Computed values

At the r²SCAN molecular dynamics level, the recoil ejection of Cl from the surface of monolayer of MoS2, then modified (S replaced by Cl: 1.4 per nm²) (kick along the outward normal to the Cl atom, which has 3 Cl-Mo bonds to the surface and is outermost, 1.40 nm² cell at 0 K) (remark: not checked against measurements; the fragment may still share charge with the slab where its flight was stopped) shows an outward kinetic energy left to the Cl once it has escaped (estimated after a recoil of 3.066 eV) of 0.04 eV.